First-principles data

free-standing (100) slab of polar orthorhombic (Pca21) HfO2 with 6 cation layers, top and bottom surfaces each with 2 NH replacing oxygen per 25 Å² cell, polar direction c
functional: one-shot HSE06 on r2SCAN+rVV10 orbitals and geometries
remark: not checked against measurements
surface energy (mean of both faces, relative to the crystal and free NH3 and H2O at 0 K): 2.81 J/m2
energy relative to the bulk monoclinic (P21/c) phase and free NH3 and H2O at 0 K: 810.2 meV per cation
energy of the crystal that it was cut from relative to the bulk monoclinic (P21/c) phase: 71.9 meV per cation
energy change from the bare film (per O replaced by NH, taking up NH3 and giving off H2O, negative if favorable): 1.008 eV

slab model of the tetragonal Hf0.5Zr0.5O2 (101) surface (P42/nmc, free-standing, 5 cation layers), Miller indices referred to a 3.6 × 3.6 × 5.2 Å cell, alternating Hf and Zr planes, 1 NH3 adsorbed per 45 Å² cell on each surface
functional: one-shot HSE06 on r2SCAN+rVV10 orbitals and geometries
remark: not checked against measurements; it may have no barrier to the lower form; only metastable
surface energy (mean of both faces, relative to the crystal and free NH3 at 0 K): 0.76 J/m2
energy relative to the bulk monoclinic (P21/c) phase and free NH3 at 0 K: 340.4 meV per cation
energy change from the bare film (per NH3 taken up, negative if favorable): -1.175 eV